Crystal	System	Method	Remark	⁶⁹Ga isotropic hyperfine coupling constant [MHz]	⁶⁹Ga hyperfine tensor principal component with the smallest absolute value [MHz]	⁶⁹Ga hyperfine coupling A_yy (intermediate-magnitude principal value) [MHz]	⁶⁹Ga hyperfine tensor eigenvalue of greatest magnitude [MHz]
amorphous phase of In-Ga-Zn-O with 5:1:6 cation stoichiometry	Ga atom (neighbours O at 1.80, 1.85, 1.91 and 1.93 Å; nearest metal In at 3.02 Å; 1.91 Å from the defect) at an O vacancy (charge +1; the missing O was bonded to 1 In, 1 Ga and 2 Zn; nearest metals Ga at 1.9 Å, In at 2.0 Å, Zn at 2.0 Å, Zn at 2.8 Å and Zn at 2.9 Å)	HSE06 on r2SCAN geometries	not checked against measurements; a learned potential made the glass; it may ionize in a larger cell; this method's Ga and In couplings were 30 to 70% too small in two measured radicals; the isotropic part lacks core polarization; this form is never the stable one in HSE06	132	116	118	161
a-InGaO (In:Ga = 1:5)	Ga atom (neighbours O at 1.90, 1.90, 1.97, 1.99 and 2.02 Å; nearest metal Ga at 2.88 Å; 5.86 Å from the defect) at an O vacancy holding one H (charge 0; as H on metal; the missing O was bonded to 3 Ga; nearest metals Ga at 1.7 Å, Ga at 1.9 Å, Ga at 2.2 Å, In at 3.1 Å and Ga at 3.4 Å)	r²SCAN	not checked against measurements; a learned potential made the glass; this method's Ga and In couplings were 30 to 70% too small in two measured radicals; the isotropic part lacks core polarization; this form is never the stable one in HSE06	171	166	167	182
amorphous phase of In-Ga-Zn-O with 2:1:3 cation stoichiometry	Ga atom (neighbours O at 1.81, 1.84 and 1.86 Å; nearest metal Zn at 2.86 Å; 3.67 Å from the defect) with the most spin in its sphere at an O vacancy holding one H (charge 0; as H on metal; the missing O was bonded to 1 In and 3 Zn; nearest metals Zn at 1.9 Å, Zn at 2.2 Å, In at 2.2 Å, Zn at 2.4 Å and Zn at 3.2 Å)	r²SCAN	not checked against measurements; a learned potential made the glass; it may ionize in a larger cell; this method's Ga and In couplings were 30 to 70% too small in two measured radicals; the isotropic part lacks core polarization; this form is never the stable one in HSE06	1538	1474	1479	1659
a-GaZnO (Ga:Zn = 5:1)	Ga atom (neighbours O at 1.89, 1.93, 2.04 and 2.17 Å; H at 1.97 Å; nearest metal Ga at 2.72 Å; 1.76 Å from the defect) with the most spin in its sphere at an O vacancy holding one H (charge 0; as H on metal; the missing O was bonded to 2 Ga and 1 Zn; nearest metals Ga at 1.8 Å, Zn at 2.0 Å, Ga at 2.2 Å, Ga at 2.6 Å and Ga at 2.8 Å)	HSE06 on r2SCAN geometries	not checked against measurements; a learned potential made the glass; this method's Ga and In couplings were 30 to 70% too small in two measured radicals; the isotropic part lacks core polarization; this form is never the stable one in HSE06	2045	2002	2002	2131